DFT results

intermetallic Mn3FeIr12 in Im-3m, cubic by DFT (PBEsol) → ΔE_f -0.12 eV per atom
Cu2Te in Cmcm by rVV10 → ΔE_f 0.06 eV per atom; vs experiment: Cu2Te (phase not stated): formation enthalpy = -10 kcal/mol (298 K)
intermetallic Cu2Ag2Al3 in P1, triclinic by HSE06 hybrid DFT → ΔE_f -0.06 eV per atom
intermetallic Mn2Co3Ni3 in P4mm, tetragonal by r2SCAN meta-GGA (remark: doubtful) → ΔE_f -0.11 eV per atom
titanium chromium phosphide TiCrP in P-62m, hexagonal by r2SCAN meta-GGA → ΔE_f -0.94 eV per atom
palladium telluride PdTe5 in P2/m, monoclinic by DFT-LDA (remark: doubtful: it includes the strain energy of another functional's geometry) → ΔE_f -0.15 eV per atom
HfTiIr2Ni4Ge4 in I4mm, tetragonal by optPBE-vdW → ΔE_f -0.35 eV per atom
intermetallic Co3NiCu4 in Fmm2, orthorhombic by DFT (PBEsol) → ΔE_f 0.15 eV per atom
intermetallic NbNi in P4/mmm, tetragonal by PET-OMat-S (machine-learned potential) → ΔE_f -0.14 eV per atom; vs experiment: NbNi (phase not stated): formation enthalpy = -45.2 kJ/mol
SrCaO4 in C2/m by SevenNet-0+D3(BJ) (machine-learned potential) → ΔE_f -2.03 eV per atom
TiNb2Si5Ge in C2, monoclinic by r²SCAN+SOC → ΔE_f -0.50 eV per atom
La3Ni2Ge2 in Immm by r2SCAN meta-GGA → ΔE_f -0.69 eV per atom
rubidium iridium oxide Rb4IrO4 in I4/m, tetragonal by DFT (PBEsol) (remark: not the ground state) → ΔE_f -1.20 eV per atom
barium niobium oxide Ba2NbO4 in I4/mmm, tetragonal by MACE-MPA-0 (machine-learned potential) → ΔE_f -2.84 eV per atom
MgPt2Si2 in C2/m by HSE06 hybrid DFT (remark: doubtful: it includes the strain energy of another functional's geometry) → ΔE_f -0.81 eV per atom
intermetallic Ca2IrRhZn4 in Amm2, orthorhombic by HSE06 hybrid DFT → ΔE_f -0.41 eV per atom
Ca2Fe2Ge2N in C2/m, monoclinic by r²SCAN+rVV10 (remark: doubtful: it includes the strain energy of another functional's geometry) → ΔE_f -0.52 eV per atom
post-perovskite calcium iridate by MS2 (remark: doubtful: it includes the strain energy of another functional's geometry) → ΔE_f -1.79 eV per atom
intermetallic Au7Zn2Ga2 in Imm2, orthorhombic by BEEF-vdW (remark: doubtful: it includes the strain energy of another functional's geometry) → ΔE_f -0.07 eV per atom
Cs2CaI3Cl in Immm by LAK (remark: doubtful: it includes the strain energy of another functional's geometry) → ΔE_f -2.12 eV per atom
Sc3RhAu2 in P4/mmm by r2SCAN meta-GGA → ΔE_f -0.93 eV per atom
strontium palladium zinc silicide Sr2Pd3ZnSi4 in P-4m2, tetragonal by LAK → ΔE_f -0.49 eV per atom
intermetallic Sr2CuAu3Sn4 in P1, triclinic by r2SCAN meta-GGA → ΔE_f -0.53 eV per atom
intermetallic Sc3AuIn2 in P4/mmm, tetragonal by r2SCAN meta-GGA → ΔE_f -0.65 eV per atom